First-principles data

Compound, Symmetry, Case, Functional, Result
SnSi7, "P-43m, cubic", "+1% biaxial strain in (001), no Poisson relaxation", AM05, E(ε) − E(0) 2.468 meV per atom; average in-plane stress (tensile positive) 1.849 GPa
SnSSe, "Cc, monoclinic", "+1.6% uniaxial deformation along [010], cell otherwise fixed", DFT-PBEsol, E(ε) − E(0) 0.339 meV per atom; applied uniaxial stress (σ > 0 for tension) 0.284 GPa
Rb4Pd3Ni3S8, "C2, monoclinic", (001) plane strained biaxially by +1%, SevenNet-0 (machine-learned potential), E(ε) − E(0) 0.429 meV per atom; average in-plane stress (tensile positive) 0.284 GPa
Ca2AsCl, "P3m1, trigonal", (0001) plane strained biaxially by +1.5%, PET-MAD-S 1.6 (machine-learned potential), E(ε) − E(0) 2.800 meV per atom; average in-plane stress (tensile positive) 0.980 GPa
monoclinic HfO2, P21/c, "+2% uniaxial strain along [010], other dimensions held", DFT-PBE, E(ε) − E(0) 5.289 meV per atom; applied uniaxial stress (σ > 0 for tension) 7.320 GPa
C14 TiMn2, -, (0001) plane strained biaxially by +1%, SevenNet-0 (machine-learned potential), E(ε) − E(0) 1.655 meV per atom; average in-plane stress (tensile positive) 2.057 GPa
TaNb2CN2, "Imm2, orthorhombic", "+3% biaxial strain in (001), no Poisson relaxation", MACE-MPA-0 (machine-learned potential), E(ε) − E(0) 39.55 meV per atom; average in-plane stress (tensile positive) 17.49 GPa
Ge2Si3, "C2/m, monoclinic", (001) plane strained biaxially by -1.2%, GFN1-xTB (tight binding), E(ε) − E(0) 2.701 meV per atom; average in-plane stress (tensile positive) -1.589 GPa